First-principles data

Calculations on BeRbP in P6₃/mmc with LMBJ yield a mean electron effective mass of 0.43 m_e.

With TASK, we obtain for ordered Sc₀.₄Al₀.₆N in Imm2 a mean electron effective mass of 0.85 m_e.

With HSE06, we obtain for ScAcAgKSe₄ in P2/m a mean electron effective mass of 0.52 m_e.

With mTASK, we obtain for Sn₂As₂Te₅ in P3̄m1 (remark: doubtful: the gap is so narrow that the bands may be inverted) a mean electron effective mass of 0.05 m_e.

Calculations on ordered Zn₀.₅Hg₀.₅C₂N₂Se₁.₅S₀.₅ in P1 with TASK yield a mean electron effective mass of 3.29 m_e.

Calculations on Cd3MgS2Te2 in R3m with r2SCAN yield a mean electron effective mass of 0.14 m_e.

With r2SCAN+rVV10, we obtain for SrAl2Ga2S7 in P-1 (remark: doubtful) a mean electron effective mass of 1.27 m_e.

With PBEsol, we obtain for RaP₂O₆ in P3̄1m a mean electron effective mass of 0.48 m_e.

Calculations on AlNaTe₂ in C2 with r2SCAN yield a mean electron effective mass of 0.84 m_e.

Calculations on BGa2As2Sb in P3m1 with SCAN yield a mean electron effective mass of 0.19 m_e.

Calculations on SiBiTe3 in R-3 with LDA yield a mean electron effective mass of 0.10 m_e.

With PBEsol, we obtain for HfZr2S3Se3 in P3m1 a mean electron effective mass of 0.56 m_e.

With r2SCAN, we obtain for HgNa₂SiS₄ in I4̄2m a mean electron effective mass of 0.26 m_e.

Calculations on CaAl2S4 in I422 with LMBJ yield a mean electron effective mass of 0.67 m_e.

With PBEsol+D3(BJ), we obtain for Al3P2As in Imm2 (remark: doubtful) a mean electron effective mass of 0.31 m_e.

With MGGAC, we obtain for InZnF₅ in C2/c a mean electron effective mass of 0.46 m_e.

With PBEsol, we obtain for AlBiCu₂OSe₃ in P1 (remark: doubtful: it relaxed to a cell whose proportions differ from the given one's by over 8%) a mean electron effective mass of 0.30 m_e.

Calculations on In₂Bi₂S₃O₃ in P1 with r2SCAN yield a mean electron effective mass of 0.47 m_e.

Calculations on TlRb₄Br₅ in I4 with r2SCAN yield a mean electron effective mass of 0.63 m_e.

Calculations on Ag₂KPSe₄ in I4̄2m with LDA (remark: doubtful: the gap is so narrow that the bands may be inverted) yield a mean electron effective mass of 0.14 m_e.

With r2SCAN+rVV10, we obtain for Ti₂SnS₆ in C2/m a mean electron effective mass of 0.71 m_e.

Calculations on MgSrBaTe₃ in Cmcm with r2SCAN yield a mean electron effective mass of 0.41 m_e.

Calculations on AlGa₄InP₆ in P3m1 with PBEsol (remark: doubtful) yield a mean electron effective mass of 0.20 m_e.

Calculations on ordered NaGaS₁.₅Se₀.₅ in C2 with r2SCAN+rVV10 yield a mean electron effective mass of 0.29 m_e.